Calculated properties

| crystal | symmetry | method | remark | result | measured |
|---|---|---|---|---|---|
| Fr2KCmF6 | I4/m | DFT (r2SCAN) | - | calculated minimum vertical gap between the valence and conduction bands 4.03 eV; calculated band gap with SOC 3.25 eV | - |
| Rb2AgBiCl6 | I4/m | r2SCAN+rVV10 | - | calculated minimum vertical gap between the valence and conduction bands 3.23 eV; calculated band gap with SOC 1.89 eV | - |
| HgGa4Sb4Te | R3m | hybrid DFT (HSE06) | - | calculated minimum vertical gap between the valence and conduction bands 0.57 eV; calculated band gap with SOC 0.30 eV; calculated lowest direct bandgap including spin-orbit interaction 0.30 eV | - |
| Zn3Te2Se | Cc | hybrid DFT (HSE06) | - | calculated minimum vertical gap between the valence and conduction bands 2.23 eV; calculated band gap with SOC 1.99 eV; calculated lowest direct bandgap including spin-orbit interaction 1.99 eV | - |
| triclinic K2Mo4O13 | - | hybrid DFT (HSE06) | - | calculated minimum vertical gap between the valence and conduction bands 4.62 eV; calculated band gap with SOC 4.57 eV | - |
| AgCoF4 | C2/m | hybrid DFT (HSE06) | - | calculated minimum vertical gap between the valence and conduction bands 2.19 eV | - |
| Mg3SnCl8 | R-3m | hybrid DFT (HSE06) | - | calculated minimum vertical gap between the valence and conduction bands 4.47 eV; calculated band gap with SOC 3.92 eV; calculated lowest direct bandgap including spin-orbit interaction 4.41 eV | - |
| Cs2Na2CeSe4 | C2/m | r2SCAN+rVV10 | - | calculated minimum vertical gap between the valence and conduction bands 0.98 eV | - |
| CsBaHgF6 | Imma | hybrid DFT (HSE06) | - | calculated minimum vertical gap between the valence and conduction bands 2.28 eV; calculated band gap with SOC 2.22 eV | - |
| Ba2Cu3O2Se2 | I4/mmm | hybrid DFT (HSE06) | - | calculated minimum vertical gap between the valence and conduction bands 0.72 eV | - |
| C8H8NO9Pr | P-1 | r2SCAN+rVV10 | 4f levels left out | calculated minimum vertical gap between the valence and conduction bands 2.94 eV | - |
| Sr2P4O12·6H2O | P-1 | hybrid DFT (HSE06) | - | calculated minimum vertical gap between the valence and conduction bands 7.46 eV; calculated band gap with SOC 7.39 eV | - |
| C4H3N3O | Pna21 | hybrid DFT (HSE06) | - | calculated minimum vertical gap between the valence and conduction bands 4.43 eV; calculated band gap with SOC 4.42 eV | - |
| Ag2HgSnS4 | I-42m | hybrid DFT (HSE06) | - | calculated minimum vertical gap between the valence and conduction bands 0.95 eV; calculated band gap with SOC 0.93 eV; calculated lowest direct bandgap including spin-orbit interaction 0.93 eV | Ag2HgSnS4 (wurtzite-stannite, Pmn21): band gap 1.32 eV |
| Tl2PaU2Se6 | C2/m | hybrid DFT (HSE06) | - | calculated minimum vertical gap between the valence and conduction bands 1.16 eV | - |
| RbTlY2S4 | P-6m2 | r2SCAN+rVV10 | - | calculated minimum vertical gap between the valence and conduction bands 3.09 eV; calculated band gap with SOC 2.04 eV | - |